Computed values

Crystal	Symmetry	Case	Functional	Remark	Result
InAlAsSb	#31	neutral indium vacancy defect, 32-atom cell	r²SCAN	-	mean outward displacement of first-shell atoms from the defect site -0.223 Å; greatest distance moved by any host atom 0.294 Å
BaCrSeO6	C2	-	mBJ	-	largest on-site spin moment 1.713 μB
MgI2	P3m1	sheet, 4 layers	HSE06+D3	-	electron affinity (EA) 2.56 eV
HfVF₆	#225	titanium incorporated on the vanadium sublattice, 1 in 4	DD-PBE0	doubtful: the run may have ended in a false, metastable or unconverged electronic or spin state	calculated largest gap near EF 4.129 eV; calculated ε(lowest unoccupied) − ε(highest occupied) 4.129 eV; total magnetic moment per cell 7 μB